First-principles data

Task: estimate the DFT (r2SCAN) result for orthorhombic La3Rh4Ge4 in Immm.
Answer: net magnetization 0.00 μ_B/atom

Q: What does DFT (r2SCAN) give for the (201) surface of La8BiSc7O24 in P-1?
A: The specific surface energy is 1.03 J/m².

Q: What does r2SCAN+rVV10 give for CrBrCl2 in C2/m?
A: The heat of formation is -1.42 eV per atom.

Q: What does DFT (r2SCAN) give for Rh in dilute solid solution in orthorhombic Ti4GaN2 in Cmcm?
A: The ΔH_sol(Rh on Ga site) is -0.69 eV, the enthalpy of solution of Rh substituting for Ga at the solubility limit is 0.54 eV and the misfit volume of substitutional rhodium on the gallium sublattice is -0.1 Å3.

Task: estimate the DFT (r2SCAN) result for tetragonal Mg36MoIr17 in P4/mmm.
Answer: crystallographic density D_x 7.82 g/cm3, decomposition energy (negative if stable) 59 meV per atom, cohesive energy 3.79 eV per atom and DOS at the Fermi level 0.32 per eV per atom

Q: What does r2SCAN+U, scaled to measurement give for cubic ordered Mg0.75Zn0.25O in Pm-3m (ion: Mn2+, site: Zn)?
A: The r2SCAN+U-derived photon energy of Mn(II) emission is 1.659 eV.

Task: estimate the DFT (r2SCAN) result for a (10-14) slab of trigonal Fe2Co3Ga in P-3m1.
Answer: work function φ 4.75 eV

Task: estimate the DFT (r2SCAN) result for orthorhombic AgCd2InS4 in Pmn2_1.
Answer: volume 25.0 A^3/atom

Task: estimate the DFT (r2SCAN) result for UNiIr2 in P4/mmm.
Answer: volume 15.6 A^3/atom

Q: What does r2SCAN+rVV10 give for rhombohedral Hf6Zr3N in R-3m?
A: The G is 66 GPa and the modulus of elasticity in tension is 166 GPa.

Q: What does DFT (r2SCAN) give for a (10-12) slab of trigonal LiTi2Ir3 in P-3m1?
A: The work function φ is 3.61 eV.

Q: What does r2SCAN+rVV10 give for Ag2CdSnSe3S in P1?
A: The volume is 26.4 A^3/atom.

Q: What does r2SCAN+rVV10 give for cubic CaPtSb in F-43m?
A: The net magnetization is 0.00 μ_B/atom.

Task: estimate the DFT (r2SCAN) result for lithium in an interstitial position in orthorhombic Sc5WRu6 in Cmmm.
Answer: binding energy (BE) of one additional Li atom -3.21 eV, intercalation voltage for one added Li atom -3.21 V, effective volume of one added lithium atom 12.8 Å3 and M_tot(host cell + one Li atom) − M_tot(host cell) 0.00 Bohr magnetons

Task: estimate the DFT (r2SCAN) result for Fe5Ni3 in P4/mmm.
Answer: crystallographic density D_x 8.31 g/cm3, decomposition energy (negative if stable) 21 meV per atom, cohesive energy 4.72 eV per atom and DOS at the Fermi level 0.65 per eV per atom

Task: estimate the r2SCAN0 result for Ba7Sr8SbO2(O2)15 in P1 (remark: the magnetic order is undecided).
Answer: net magnetization 0.02 μ_B/atom

Q: What does the study of adsorption in HSE06+D4 (starting from r2SCAN+rVV10's structures) give for the (11-20) surface of RbUI6 in R-3?
A: The ΔE_ads(CO) at the HSE06-D4 level is -0.08 eV.

Q: What does DFT (r2SCAN) give for tetragonal FeCo8 in I4/mmm?
A: The elongation ratio of the Wulff shape is 1.04, the flatness of the crystal's equilibrium form is 1, the relative area of the most exposed facet family in the Wulff construction is 43 %, the area-weighted mean surface energy from the Wulff construction is 2.53 J/m², the formation energy E_f of 5 nm NPs is 0.211 eV per atom and the particle sphericity from the Wulff construction is 0.96.

Q: What does r2SCAN+rVV10 give for a (0001) slab of trigonal Sc9Al3O2 in P-3m1?
A: The work function φ is 3.87 eV.

Task: estimate the r2SCAN+rVV10 result for hexagonal ordered GaSe0.75S0.25 in P6_3mc.
Answer: crystallographic density D_x 4.78 g/cm3, decomposition energy (negative if stable) 8 meV per atom and cohesive energy 3.61 eV per atom

Q: What does r2SCAN+rVV10 give for a (001) slab of tetragonal ordered Hg0.4Cd0.6Se0.2S0.8 in I-4m2?
A: The specific surface energy is 0.28 J/m².

Task: estimate the DFT (r2SCAN) result for rhombohedral Na3SrMnN3 in R-3.
Answer: volume 14.8 A^3/atom

Task: estimate the DFT (r2SCAN) result for monoclinic Bi7InSb8O32 in C2.
Answer: heat of formation -1.50 eV per atom

Task: estimate the r2SCAN+rVV10 result for GaAsSe in Pbam.
Answer: heat of formation -0.48 eV per atom